First-principles data

[DD-RSH-CAM] ordered AlSb0.5As0.5 (No. 115), substitutional P on the Al site, alloy with an ordered atomic arrangement: distance from the P atom to its nearest neighbour, As (charge +2) = 2.42 Å, displacement of the P atom from the lattice site (charge +2) = 0.02 Å, distance from the P atom to its nearest neighbour, Sb (charge 0) = 2.58 Å, displacement of the P atom from the lattice site (charge 0) = 0.09 Å